Q: What does RPBE//rev-vdW-DF2 give for the splitting of SiCl2N(CH3)2* into N(CH3)2* and SiCl2* on the scandium/silicon-terminated (010) face of ScSi (c the shortest axis, b the longest) (remark: not checked against measurements)?
A: The reaction energy for separately adsorbed reactants and products is -0.23 eV.

Q: What does r2SCAN molecular dynamics give for the recoil ejection of HfF from the surface of reconstructed, initially unterminated m-HfO2(001) with 2 F substituting for each O (0.9 per nm²) (23.85 eV recoil along the outward surface normal applied to HfF as a unit, bridging ligands included, 6 Hf-O and 1 F-Hf surface bonds, Hf 1.42 Å beneath the topmost atom, 1.06 nm² supercell, T = 0 K, single MD trajectory, fragment taken as the kicked atoms with any ligands carried along, less any that detached)?
A: The decelerating force on the departing fragment at 10.56 fs is 7.71 eV/Å, the decelerating force on the departing fragment at 22.54 fs is 5.85 eV/Å, the decelerating force on the departing fragment at 35.19 fs is 4.86 eV/Å, the decelerating force on the departing fragment at 48.82 fs is 4.64 eV/Å, the decelerating force on the departing fragment at 64.29 fs is 5.27 eV/Å and the decelerating force on the departing fragment at 80.13 fs is 3.04 eV/Å.

Task: estimate the r2SCAN on HSE06 geometries result for Pb on Si's site in alpha-quartz SiO2 in P3221 (charge -1, spin 1/2, about C1 symmetry, nucleus: O with 1 Si at 1.59 Å and 1 Pb at 2.18 Å, 2.18 Å from the atom with the most spin).
Answer: ¹⁷O quadrupolar coupling constant CQ 4.24 MHz and N↑ − N↓ in the atom's Voronoi cell 0.248 electrons

Q: What does LAK on r2SCAN geometries give for O-doped SiGe (F-43m, 6.25% of Si sites substituted, 1.5×10²¹ cm⁻³) (ordered alloy, periodic array of neutral dopants, at the undoped r2SCAN lattice, site symmetry mm2, no spin-orbit coupling) (remark: not checked against measurements; the host is distorted throughout the cell; another form is close in energy, and other methods may prefer it; other states lie between the host-like edges)?
A: The calculated bandgap shift upon doping, measured between the host-like band edges is 0.477 eV.

Task: estimate the DFT-r2SCAN result for a Sn dopant on an Al site in α-Al2O3 in R-3c, No. 167 (overall spin moment 0 μB when the defect charge is +1, 1 μB when it is 0) (remark: one charge is never the lowest (negative U); such values missed their lab check).
Answer: emission linewidth at 0 K for hole capture by the 0 charge state 0.72 eV

Task: estimate the DFT-r2SCAN result for Cl solute at the (20-21)[1-210] symmetrical tilt grain boundary in hcp Ru (Ru-site substitution at the loosest site, GB area per solute 0.72 nm²) (remark: this method missed its lab check).
Answer: E_seg vs. substitutional solute in bulk Ru (E_seg < 0: segregation favored) -1.04 eV

Q: What does PBEsol on rescaled r2SCAN geometries give for an additional N atom in a-Ru80P20 (averaged over cells, excluding ZPE) (remark: not checked against measurements; a learned potential made the glass)?
A: The solution energy per atom at the most stable site relative to N2 gas is 0.14 eV.

Q: What does r2SCAN+rVV10 on rescaled r2SCAN geometries give for the S interstitial in RhSi (rhodium silicide) in Pnma, No. 62 (ground-state site, S next to 1 Si and 3 Rh, Si displaced from lattice positions, reference S2(g)) (remark: not checked against measurements)?
A: The E_sol (no ZPE) is 2.93 eV and the E_sol incl. r2SCAN ZPE is 2.99 eV.